Calculated properties

When FeMnSi2 (No. 4) is calculated with r2SCAN meta-GGA, the elastic tensor component C46 is 0.4 GPa.
We ran r2SCAN meta-GGA on WRhPt4 (Pmmm) and found that its elastic tensor component C11 is 466 GPa, its elastic tensor component C12 is 233 GPa, its elastic tensor component C13 is 154 GPa, its elastic tensor component C22 is 416 GPa, its elastic tensor component C23 is 223 GPa and its elastic tensor component C33 is 474 GPa.
When Ni21Er2B6 (No. 225) is calculated with r2SCAN meta-GGA, the elastic tensor component C11 is 327 GPa, the elastic tensor component C12 is 168 GPa and the elastic tensor component C44 is 90.2 GPa.
We ran r2SCAN meta-GGA on K2CeN6O18 (No. 14) and found that its elastic tensor component C44 is 13.6 GPa, its elastic tensor component C55 is 5.9 GPa, its elastic tensor component C66 is 14.4 GPa, its elastic tensor component C15 is 0.9 GPa, its elastic tensor component C25 is 0.9 GPa and its elastic tensor component C35 is -1.2 GPa.